Computed values

hybrid DFT (HSE06) predicts that SrMgPd2Zn (I-4m2) (remark: without LO-TO splitting) has a highest zone-center phonon of 249 cm⁻¹.